Calculated properties

a free-standing (011) film of 8 cation layers cut from polar orthorhombic (Pca21) ZrO2, polar axis c, with 3 × (O replaced by 2 F) on each face per 38 Å² cell by r2SCAN+rVV10 (remark: not checked against measurements) => mean bond length of F bound to 1 cation (at the polarization's negative face) 1.90 Å, mean Bader charge of F bound to 1 cation (at the polarization's negative face) -0.67 e, average metal–fluorine bond distance for F bonded to 3 cations at the negatively poled surface 2.29 angstrom, average Bader charge of 3-fold cation-coordinated fluorine at the negatively polarized surface -0.79 e, average metal–oxygen bond distance for O bonded to 3 cations at the negatively poled surface 2.08 angstrom, average Bader charge of 3-fold cation-coordinated oxygen at the negatively polarized surface -1.26 e
vacuum-separated HfO2 (-111) slab containing 5 cation layers and constructed from the monoclinic structure (space group P21/c), HF uptake: 1 per 44 Å² per face by r2SCAN+rVV10 (remark: not checked against measurements; sensitive to the arrangement of H) => mean bond length of F bound to 1 cation (at the face with the lower vacuum level) 2.02 Å, mean Bader charge of F bound to 1 cation (at the face with the lower vacuum level) -0.77 e, average bond length of 3-fold coordinated O at the surface with the lower vacuum level 2.12 angstrom, average Bader charge Q_B of oxygen with 3 neighbouring cations at the face where the vacuum level is lower -1.31 e, average bond length of 4-fold coordinated O at the surface with the lower vacuum level 2.17 angstrom, average Bader charge Q_B of oxygen with 4 neighbouring cations at the face where the vacuum level is lower -1.34 e
a free-standing (111) film of 5 cation layers cut from polar orthorhombic (Pca21) Hf0.5Zr0.5O2, polar axis c, Hf and Zr in alternate planes, with 4 × (O replaced by 2 F) on each face per 45 Å² cell by r2SCAN+rVV10 (remark: not checked against measurements) => mean bond length of F bound to 1 cation (at the polarization's negative face) 1.94 Å, mean Bader charge of F bound to 1 cation (at the polarization's negative face) -0.70 e, average metal–fluorine bond distance for F bonded to 2 cations at the negatively poled surface 2.11 angstrom, average Bader charge of 2-fold cation-coordinated fluorine at the negatively polarized surface -0.73 e, average metal–fluorine bond distance for F bonded to 3 cations at the negatively poled surface 2.25 angstrom, average Bader charge of 3-fold cation-coordinated fluorine at the negatively polarized surface -0.78 e